Formula	Symmetry	System	Functional	Remark	Result
PbBeNa2P2	No. 156	-	GGA-PBEsol	doubtful	average electronic part of the relative permittivity 11.27; static refractive index n(0) averaged over directions 3.357
Sr4Ba2N3H3	No. 12	+1.5% equibiaxial strain in (010)	HSE	doubtful	direction-averaged hole mass mh (harmonic mean) 1.840 m0
CrGa2TeO8	No. 65	-	r²SCAN	-	heat of formation -1.80 eV per atom
Cd2PbTe3	No. 156	-	PBEsol0	-	calculated VBM–CBM gap 2.08 eV
Ni3Fe2Mn2	No. 44	-	MACE-MPA-0 (machine-learned potential)	-	frequency of the lowest Γ-point optical mode (negative values denote imaginary frequencies) 78.00 cm^-1
Au5Co4	No. 139	-	GGA-PBEsol	-	heat of formation 0.21 eV per atom
ScCu2GeP	I4mm	on the lattice of YCu2GeP	MS-B86bl	-	calculated VBM–CBM gap 0.00 eV
Al2Ga2NP3	No. 156	under uniaxial strain of +3% in the [0001] direction, other dimensions fixed	TASK	-	calculated lowest direct bandgap 1.165 eV
Ni3ZnS4	No. 215	-	PET-OMat-S (machine-learned potential)	-	arithmetic mean of the Voigt and Reuss shear moduli 19.54 GPa; E_Hill 50.50 GPa; elastic tensor component C11 71.75 GPa; elastic tensor component C12 24.95 GPa; elastic tensor component C44 17.32 GPa; Poisson's ratio νH in the Hill approximation 0.292
ScCr2Ge2	I4/mmm	-0.5% biaxial strain in the (001) plane	PBEsol+DMFT	-	highest long-lived on-site d-electron moment in the paramagnetic (PM) phase 2.665 μB; maximum equal-time d-shell moment 3.182 μB
Fe7Co	No. 225	-	TM	-	calculated VBM–CBM gap 0.00 eV
inverse perovskite InTi3N	-	-2.4% equibiaxial strain in (111)	r²SCAN	-	ΔE vs. the undeformed cell 7.569 meV/atom; mean in-plane normal stress in the tension-positive convention -4.314 GPa